Calculated properties

When a surface O atom (bonded to 3 Zn, and to Zn of the adsorbate; level with the adsorbate-free surface's top heavy atom) beside the adsorbed product of the step O-ZnEt* + N2O → O-Zn(OEt)* + N2 (earlier: ZnEt2 binds at O-H and loses Et as C2H6) on hydroxylated wurtzite ZnO(0001) surface with 5.6 OH per nm² in bridge sites (adsorbed at a surface density of 0.92 × 10¹⁴ per cm²) is calculated with r2SCAN+rVV10 (remark: the slab has an unscreened polarization field; the product may have lower forms), the shortest bond length O-Zn is 2.03 Å, the longest bond length O-Zn is 2.22 Å and the bond length O-Zn (to the adsorbate) is 1.85 Å.